Within PBE, a neutral Ag vacancy in Li₂AgAlN₂ [Pmn2₁, orthorhombic] (24-atom cell) is found to have an average displacement of first-nearest-neighbor atoms away from the defect site of -0.230 Å and a largest host-atom relaxation distance of 1.987 Å.

Within PBE, a neutral N vacancy (next to 3 Ti and 3 Zr) in CrTiZrN₃ [P3m1, trigonal] (24-atom cell) is found to have an average displacement of first-nearest-neighbor atoms away from the defect site of 0.052 Å and a largest host-atom relaxation distance of 0.083 Å.

A neutral Mg vacancy in periclase (magnesium oxide) (54-atom cell) was studied in LDA, where its average displacement of first-nearest-neighbor atoms away from the defect site equals 0.107 Å and its largest host-atom relaxation distance equals 0.107 Å.

A neutral O vacancy (site 3 of 3) in tantalum pentoxide [Cmmm, orthorhombic] (28-atom cell) was studied in PBEsol, where its average displacement of first-nearest-neighbor atoms away from the defect site equals -0.203 Å and its largest host-atom relaxation distance equals 0.204 Å.

A neutral Al antisite on the In site (site 2 of 2) in InAl₂Sb₃ [P1, triclinic] (24-atom cell) was studied in r²SCAN, where its average displacement of first-nearest-neighbor atoms away from the defect site equals -0.107 Å and its largest host-atom relaxation distance equals 0.125 Å.

A neutral Na vacancy in NaAgTe [P4/nmm, tetragonal] (24-atom cell) was studied in PBE, where its average displacement of first-nearest-neighbor atoms away from the defect site equals -0.042 Å and its largest host-atom relaxation distance equals 0.094 Å.

Within PBEsol, a neutral Nb vacancy in ZrNbC2 [R-3m] (28-atom cell) is found to have an average displacement of first-nearest-neighbor atoms away from the defect site of 0.099 Å and a largest host-atom relaxation distance of 0.110 Å.

Within PBE, a neutral Ga vacancy in AlGa₃As₄ [Pm3̄m, cubic] (32-atom cell) is found to have an average displacement of first-nearest-neighbor atoms away from the defect site of 0.110 Å and a largest host-atom relaxation distance of 0.129 Å.

Within r²SCAN, a neutral Mo vacancy in NbWMo [P3m1, trigonal] (27-atom cell) is found to have an average displacement of first-nearest-neighbor atoms away from the defect site of -0.044 Å and a largest host-atom relaxation distance of 0.166 Å.

A neutral Cd vacancy (next to 1 S and 3 Se) in Cd₂Zn₂S₃Se [P3m1, trigonal] (32-atom cell) was studied in PBEsol, where its average displacement of first-nearest-neighbor atoms away from the defect site equals -0.289 Å and its largest host-atom relaxation distance equals 0.348 Å.

A neutral Ga antisite on the Al site (next to 1 As and 3 P) in GaAl₂PAs₂ [P3m1, trigonal] (24-atom cell) was studied in PBEsol, where its average displacement of first-nearest-neighbor atoms away from the defect site equals -0.001 Å and its largest host-atom relaxation distance equals 0.007 Å.

Within PBEsol, a neutral S vacancy (next to 3 Co and 1 Nb) in NbCo2SbS2 [Pmn21] (24-atom cell) is found to have an average displacement of first-nearest-neighbor atoms away from the defect site of -0.073 Å and a largest host-atom relaxation distance of 0.136 Å.